Calculated properties

Compound	Space group	Case	Functional	Remark	Result
wurtzite ZnO co-doped with Li (4.17% of cation sites) and Y (4.17% of cation sites)	-	stress-free, one quasi-random Zn44Li2Y2O48 cell	LDA	not checked against measurements	lattice constant a 3.209 Å; lattice constant c 5.143 Å
strontium niobium oxide (Sr$_2$Nb$_5$O$_9$)	P4/mmm	r2SCAN structure	PBEsol + Boltzmann transport with a constant relaxation time	the same calculation in r2SCAN missed its lab check on Hall coefficients for a constant mean free path; so anisotropic that a polycrystal's value can lie far from the mean	ordinary weak-field Hall coefficient at 295 K (negative if electron-like) (field along a) -6.11 ×10⁻¹⁰ m³/C; ordinary weak-field Hall coefficient at 295 K (negative if electron-like) (field along c) -3.54 ×10⁻¹⁰ m³/C; ordinary weak-field Hall coefficient at 295 K (negative if electron-like) (averaged over directions) -5.25 ×10⁻¹⁰ m³/C
bromellite (beryllium oxide)	-	F substituting for O	r²SCAN	this charge state isn't settled; may be far off, from a poor partition	Bader charge of the F atom (defect charge -3) -1.02 e
gas-phase dissociation LaCl2(NEtMe)⁺ → LaCl2⁺ + NEtMe	-	-	ωB97M-V//ωB97X-D3(BJ)	not checked against measurements	dissociation energy at 0 K 2.18 eV
single Pt adatom on monolayer MoS$_2$	-	-	r²SCAN+rVV10	-	distance to the nearest S atom (at its lowest site) 2.28 Å; height above the clean surface's outermost atom (at its lowest site) 1.21 Å; Bader charge (at its lowest site) 0.09 e; magnitude of its Hirshfeld spin moment (at its lowest site) 0.00 μB
Si-terminated NiSi$_2$(111) surface with one Si atom at 4.6 Å depth replaced by Pt	-	-	BEEF-vdW on rescaled rev-vdW-DF2 geometries	the same calculation in rev-vdW-DF2 missed its lab check on pure metals	substitution energy (Pt taken from solid Pt, Si returned to solid Si) -0.61 eV
amorphous In-Zn-O with In:Zn = 1:3	-	O atom (neighbours Zn at 1.96 Å (which has 3 O), In at 2.12 Å (5 O), Zn at 2.20 Å (4 O), In at 2.24 Å (6 O); 2.62 Å from the defect) at an O vacancy (charge +1; the missing O was bonded to 4 Zn; nearest metals Zn at 1.7 Å, Zn at 2.0 Å, Zn at 2.4 Å, Zn at 2.5 Å and Zn at 3.4 Å)	r²SCAN	a learned potential made the glass; this form is never the stable one in HSE06	net s spin on the atom (in its PAW sphere) 0.006 electrons; net p spin on the atom (in its PAW sphere) 0.033 electrons
wurtzite AlN with Ca on 8.33% of the cation sites and Zr on 8.33% of the cation sites	-	(0001) film at +2% biaxial strain, one quasi-random Al40Ca4Zr4N48 cell	r²SCAN	the same calculation in r2SCAN+rVV10 missed its lab check	optical permittivity perpendicular to c 4.70; optical permittivity along c 4.91
bare Mo(110)	-	surface Mo atom (bonded to 10 Mo, and to Si of the adsorbate; level with the adsorbate-free surface's top heavy atom; one of 2 alike) beside the adsorbed product of the step SiMe3* → SiMe2* + Me* (earlier: SiMe3(NMe2) dissociates at its bond to NMe2), coverage 0.89 per nm²	r²SCAN on r²SCAN+rVV10 geometries	the product may have lower forms	Bader charge of Mo (ground state) -0.02 e; Bader charge of Mo (with the core hole, counting its charge) -0.49 e
theta-alumina	-	H interstitial defect adjacent to an O monovacancy, charge -1, at a 3-fold site of O, Cs symmetry, local vibrational mode: the 2nd highest of 3	r²SCAN	-	share of the mode's kinetic energy (on the defect's H) 0.96
a-Si$_2$N$_2$O (NH$_2$: 1.7 nm⁻², OH: 3.4 nm⁻², NH: 3.4 nm⁻²)	-	reaction N-H* + BCl3 → N-BCl2* + HCl, 1.18 nm² cell	r²SCAN+rVV10	not checked against measurements; its edge-sharing tetrahedra may be unusually reactive; one patch of a glass that a learned potential made; the adsorbed by-product has given its proton to another atom; the slab has a lower form	reaction energy (from the separated reactants to the adsorbed products) -1.12 eV; desorption energy of the gaseous product 0.70 eV
amorphous In-Zn oxide (In:Zn = 2:1)	-	O atom (bonded to 2 In and 2 Zn at 2.00 to 2.16 Å), defect-free, quenched sample 2	r²SCAN	such values missed their lab check; a learned potential made the glass	quadrupole coupling C_Q of ¹⁷O -1.96 MHz; field-gradient asymmetry η 0.46
amorphous In-Ga-Zn oxide (In:Ga:Zn = 3:1:2)	-	O atom (bonded to 2 In and 2 Zn; to 3 In and 1 Zn without the defect; 2.64 Å from the defect) at an O vacancy holding one H (charge +1; as H on metal; the missing O was bonded to 3 In and 1 Zn; nearest metals Zn at 1.7 Å, In at 2.2 Å, In at 2.5 Å, In at 2.6 Å and In at 3.4 Å)	LAK on r²SCAN geometries	such values missed their lab check; a learned potential made the glass; includes a lasting rearrangement of the glass	quadrupole coupling C_Q of ¹⁷O 2.92 MHz
clean Si$_{0.75}$Ge$_{0.25}$(001)-(2×1) strained to Si (−1.0%)	-	reaction GeH4(g) → GeH3* + H* (dissociative adsorption; GeH3 goes to the Ge atom and H to the Si atom) at the two atoms of one dimer (bare Si and bare Ge), 2.36 nm² cell	transition-state theory on HSE06-D3(BJ)//r²SCAN+rVV10	r2SCAN+rVV10 missed its lab check on barriers; one random arrangement of the alloy; other bonds change too	log10 of the rate of crossing the barrier in s⁻¹ (from the gas at 1 Torr, per free site, 400 °C) 3.7; log10 of the rate of crossing the barrier in s⁻¹ (from the gas at 1 Torr, per free site, 600 °C) 3.7; log10 of the rate of crossing the barrier in s⁻¹ (from the gas at 1 Torr, per free site, 800 °C) 3.7; log10 of the rate of crossing the barrier in s⁻¹ (from the gas at 1 Torr, per free site, 1000 °C) 3.7; log10 of the rate constant of crossing the barrier in s⁻¹ (from the adsorbed state, 400 °C) 9.3; log10 of the rate constant of crossing the barrier in s⁻¹ (from the adsorbed state, 600 °C) 10.0
RuAl	Pm-3m	step along [1-10] on the (110) surface, unreconstructed, one layer high, from the vicinal (3 3 -1) surface with terraces 8.9 Å wide, second lowest-energy edge termination in PBEsol at midway chemical potentials, whose least coordinated atom is Ru with 7 neighbours, with 0.5 fewer Al atoms per period than the crystal and its terraces would have	LDA on rescaled PBEsol geometries	the same calculation in r2SCAN+rVV10 missed its lab check	step formation energy per period (chemical potentials midway between the pure elements' limits) 1663 meV; step formation energy per length (chemical potentials midway between the pure elements' limits) 397.1 meV/Å; step formation energy per period (Ru-rich, at pure Ru's chemical potential) 1349 meV; step formation energy per period (Al-rich, at pure Al's chemical potential) 1977 meV
F/TiN(100) at a coverage of 11.2 atoms/nm² on the initially bare surface	-	recoil ejection of F from the surface, kick along the outward normal to the F atom, which has 1 F-Ti bond to the surface and is outermost, 0.71 nm² cell at 0 K, one trajectory after a recoil of 6.43 eV	r²SCAN molecular dynamics	-	kinetic energy of the F along the normal (at 7.01 fs) 4.71 eV; kinetic energy of the F along the normal (at 15.71 fs) 2.79 eV; kinetic energy of the F along the normal (at 25.03 fs) 1.71 eV; kinetic energy of the F along the normal (at 39.22 fs) 1.13 eV; kinetic energy of the F along the normal (at 55.82 fs) 0.89 eV